Calculated properties

Ga$_3$Ge$_2$Y$_3$Zn(10$\bar{1}$0) surface (P$\bar{6}$2m), 12.2 Å thin film by HSE06 => vacuum work function 2.97 eV
Ta$_2$W(001) surface (I4/mmm), 9.8 Å thin film by HSE06 => vacuum work function 3.96 eV
ordered Si$_{0.125}$Ge$_{0.875}$ (Cm) by r²SCAN => ΔH$_{mix}$ from the P63/mmc end members Si and Ge 5.688 meV atom⁻¹
Ge$_2$PdYZn (I$\bar{4}$m2), Si$_{Ge}$ center, 1 in every 10 substituted by rev-vdW-DF2 (remark: doubtful: it includes the strain energy of another functional's geometry) => energy of substitution -0.30 eV
Nb2MoSi2 (P4/mbm), neutral Nb-on-Mo antisite, 30-atom cell by r2SCAN+SOC => density of states N(E) averaged over approximately E$_F$ ± 0.4 eV 0.570 states/eV per atom
Cl$_3$Pu (P6$_3$/m), He$_{i}^{0}$ center, periodic cell with 24 atoms by optPBE-vdW => net spin magnetisation per cell 30 μ_B, highest spin magnetic moment among all atomic sites 4.999 μ_B
Mo$_4$Pt$_4$Ru$_4$Ta$_3$W (Immm) by HSE06 => atomic volume 15.0 Å³/atom
Ca$_3$Ga$_9$Pt$_2$ (C2/m), Ta$_{Ca}$ center (16-fold site), 1 in every 6 substituted by vdW-DF-C09 => density of states N(E) averaged over approximately E$_F$ ± 0.4 eV 0.312 states/eV per atom